Hf2ZrTiS4Se4 in C2/m, No. 12; r²SCAN+D3(BJ)-ATM; cell volume per atom 23.4 Å³ per atom
Ta2Nb2Fe in I4/mmm, No. 139; PET-OMat-S (machine-learned potential); largest normal-mode wavenumber at the simulation cell's Brillouin-zone center 240.6 cm-1
Ba2LaNbO6 in C2/m, +1% uniaxial strain along [100]; r2SCAN meta-GGA (remark: without LO-TO splitting); maximum zone-center phonon frequency (no LO-TO splitting) 762 cm-1
HfTiGe2O8 in Cmmm, No. 65; r2SCAN meta-GGA; lowest zone-center optical phonon frequency (negative if imaginary) 102.3 cm-1
ZrAgCu4 in F-43m; r2SCAN meta-GGA; formation energy per atom -0.16 eV per atom
SrCo2Si2 in I4/mmm, No. 139, in the SrCo2Ge2 lattice; r2SCAN meta-GGA; lowest zone-center optical phonon frequency (negative if imaginary) 137.6 cm-1
scheelite-type CaMoO4 in I41/a; r2SCAN meta-GGA; a 5.226 Å; cell parameter along the c axis 11.38 Å; calculated density 4.274 g/cm³; average nearest-neighbour interatomic distance 1.888 Å; minimum first-shell distance around Ca 2.443 Å; d_max from Ca to its first coordination shell 2.465 Å; vs measured: a = 5.226, c = 11.43 Å (scheelite, 298 K, X-ray diffraction), density = 4.255 g/cm³ (single crystal, 298 K)
CaCsSCl in R3m, No. 160; r²SCAN+rVV10+SOC (remark: doubtful); harmonic mean of the directional hole effective masses 1.864 m₀